crystal & case & functional & remark & Ru-C distance in the transition state (breaking bond) [Å] & magnitude of the transition state's imaginary frequency (rigid slab) [cm-1] & net Bader charge on the adsorbate in the transition state [e] & zero-point correction to the forward barrier [eV] \\
\hline
the reaction Ru(CH3C(CH)CHC(CH2)CH3)* → Ru* + CH3C(CH)CHC(CH2)CH3* on Ru(10-15) precovered with 13.3 O per nm² & 1.35 nm² cell & rev-vdW-DF2 & the layer rearranges into a higher form than its reference, and a lower one may exist; the search may have missed a lower arrangement of the layer & 2.35 & 52 & 0.58 & -0.08 \\